[rev-vdW-DF2] PdZn₅ [P2/m]: density of states N(E) averaged over approximately E_F ± 0.4 eV = 0.245 states/eV per atom
[r2SCAN] HfPd₃Zn₂ [P4/mmm]: density of states N(E) averaged over approximately E_F ± 0.4 eV = 0.401 states/eV per atom, max. Γ phonon freq. (computed cell) = 196.0 1/cm
[r2SCAN] La6As2Se3S [C2], on the lattice of La6P2Se3S: density of states N(E) averaged over approximately E_F ± 0.4 eV = 0.464 states/eV per atom
[LDA] GaB₂N₂P [P3m1]: density of states N(E) averaged over approximately E_F ± 0.4 eV = 0.109 states/eV per atom
[HSE06] Ta2NbAu [P4/mmm]: density of states N(E) averaged over approximately E_F ± 0.4 eV = 0.696 states/eV per atom
[rMS-RPBEl] MgCdIn [F4̄3m]: density of states N(E) averaged over approximately E_F ± 0.4 eV = 0.373 states/eV per atom
[PBEsol] Ta4NbMo7 [I4/mmm]: density of states N(E) averaged over approximately E_F ± 0.4 eV = 0.608 states/eV per atom, Hill-averaged shear modulus G_H = 101.9 GPa, aggregate Young's modulus Y (VRH) = 269.3 GPa, max. Γ phonon freq. (computed cell) = 259.3 1/cm, Poisson's ratio (Hill) = 0.321, longitudinal wave velocity of the polycrystalline aggregate = 5.505 km/s
[r2SCAN] Ti₆HfNb₂In₃ [Cmmm], biaxially strained by -2.4% in the (001) plane: density of states N(E) averaged over approximately E_F ± 0.4 eV = 1.043 states/eV per atom, strain energy = 9.590 meV per atom, average in-plane normal stress (+ tensile, − compressive) = -3.505 GPa
[vdW-DF-cx] BaSr3Pd4Ag2 [C2]: density of states N(E) averaged over approximately E_F ± 0.4 eV = 0.388 states/eV per atom
[PBEsol] NiPd₃O₄ [Fmmm]: density of states N(E) averaged over approximately E_F ± 0.4 eV = 0.374 states/eV per atom, Hill-averaged shear modulus G_H = 40.18 GPa, aggregate Young's modulus Y (VRH) = 112.6 GPa, max. Γ phonon freq. (computed cell) = 616.5 1/cm, excess enthalpy over a mechanical mixture of P42/mmc PdO and P42/mmc NiO = 10.36 meV per atom, Poisson's ratio (Hill) = 0.401
[HSE06] LiMg₂Ir₃Ni₃Ga₃ [Imm2]: density of states N(E) averaged over approximately E_F ± 0.4 eV = 0.218 states/eV per atom, excess enthalpy over a mechanical mixture of F4̄3m MgIrNiGa and F4̄3m LiIrNiGa = -8.475 meV per atom
[PBEsol+SOC] FeCo3S4 [I-42m]: density of states N(E) averaged over approximately E_F ± 0.4 eV = 0.964 states/eV per atom, max. atomic spin moment m_s = 0.004 μ_B
[r2SCAN] paramontroseite vanadium dioxide [Pnma], biaxially strained by -2% in the (001) plane: density of states N(E) averaged over approximately E_F ± 0.4 eV = 0.375 states/eV per atom, spin polarization near the Fermi level = 99.88 %, max. atomic spin moment m_s = 0.902 μ_B, strain energy = 5.460 meV per atom, average in-plane normal stress (+ tensile, − compressive) = -4.451 GPa
[HISS+SOC] La3Y2Ta2O12 [Cm] (remark: doubtful: a missing or small moment may come from starting with too little spin, or none): density of states N(E) averaged over approximately E_F ± 0.4 eV = 0.087 states/eV per atom
[HSE06] TaCu2 [Fmmm]: density of states N(E) averaged over approximately E_F ± 0.4 eV = 0.589 states/eV per atom, max. Γ phonon freq. (computed cell) = 216.3 1/cm
[r2SCAN] Sc₂IrNi [Cmmm]: density of states N(E) averaged over approximately E_F ± 0.4 eV = 0.504 states/eV per atom, max. Γ phonon freq. (computed cell) = 333.4 1/cm
[HISS] Ca₂ZnRu₂ [C2/m]: density of states N(E) averaged over approximately E_F ± 0.4 eV = 0.267 states/eV per atom
[HISS] germanium carbide [Ama2]: density of states N(E) averaged over approximately E_F ± 0.4 eV = 0.166 states/eV per atom, max. Γ phonon freq. (computed cell) = 1426 1/cm
[HSE06] Y₃ScAs₃S [Amm2]: density of states N(E) averaged over approximately E_F ± 0.4 eV = 0.206 states/eV per atom, max. Γ phonon freq. (computed cell) = 273.4 1/cm, excess enthalpy over a mechanical mixture of Cmmm Sc₄As₃S and Cmmm Y₄As₃S = 24.38 meV per atom
[MS-B86bl] ordered Sn₀.₂₅Ge₁.₇₅C [P3m1], -0.5% [112̄0] uniaxial strain: density of states N(E) averaged over approximately E_F ± 0.4 eV = 0.145 states/eV per atom
[PBEsol] TaVCu₆Zn₄ [I4/mmm], under 5 GPa: density of states N(E) averaged over approximately E_F ± 0.4 eV = 0.477 states/eV per atom
[LDA] TiCu [Cmmm]: density of states N(E) averaged over approximately E_F ± 0.4 eV = 1.077 states/eV per atom
[HSE06] Sr₂PdPtAg₂Ge₄ [C222]: density of states N(E) averaged over approximately E_F ± 0.4 eV = 0.361 states/eV per atom, Hill-averaged shear modulus G_H = 34.30 GPa, aggregate Young's modulus Y (VRH) = 89.94 GPa, max. Γ phonon freq. (computed cell) = 206.3 1/cm, excess enthalpy over a mechanical mixture of I4̄m2 SrPdAgGe₂ and I4̄m2 SrPtAgGe₂ = -2.888 meV per atom, Poisson's ratio (Hill) = 0.311
[optB88-vdW] WRhO₄ [Cmmm]: density of states N(E) averaged over approximately E_F ± 0.4 eV = 0.257 states/eV per atom
[optB86b-vdW] Pb₃GeTe₈ [P422]: density of states N(E) averaged over approximately E_F ± 0.4 eV = 0.209 states/eV per atom
[optB86b-vdW] Sr₂CaFe₃Si₆ [C2/m]: density of states N(E) averaged over approximately E_F ± 0.4 eV = 0.692 states/eV per atom
[AM05] HfNbSi₂O₇ [C2]: density of states N(E) averaged over approximately E_F ± 0.4 eV = 0.316 states/eV per atom
[HSE06] La₂MnZnN [P4/mmm]: density of states N(E) averaged over approximately E_F ± 0.4 eV = 0.465 states/eV per atom, Hill-averaged shear modulus G_H = 49.88 GPa, aggregate Young's modulus Y (VRH) = 122.6 GPa, max. atomic spin moment m_s = 3.530 μ_B, Poisson's ratio (Hill) = 0.229, longitudinal wave velocity of the polycrystalline aggregate = 4.744 km/s
[r²SCAN+SOC] Ba₃Pd₃Zn₃Ga₂Si [Cm]: density of states N(E) averaged over approximately E_F ± 0.4 eV = 0.561 states/eV per atom
[PBEsol] NiRh₃Zr₈ [P422]: density of states N(E) averaged over approximately E_F ± 0.4 eV = 1.212 states/eV per atom, Hill-averaged shear modulus G_H = 19.69 GPa, aggregate Young's modulus Y (VRH) = 56.39 GPa, max. Γ phonon freq. (computed cell) = 225.5 1/cm, excess enthalpy over a mechanical mixture of I4/mcm RhZr₂ and I4/mcm NiZr₂ = -3.183 meV per atom, Poisson's ratio (Hill) = 0.432
[r2SCAN] niobium mononitride [P6̄2m]: density of states N(E) averaged over approximately E_F ± 0.4 eV = 0.155 states/eV per atom, max. Γ phonon freq. (computed cell) = 665.8 1/cm
[r2SCAN] indium bismuthide [P4/nmm] (remark: doubtful: it relaxed to a cell whose proportions differ from the given one's by over 8%): density of states N(E) averaged over approximately E_F ± 0.4 eV = 0.312 states/eV per atom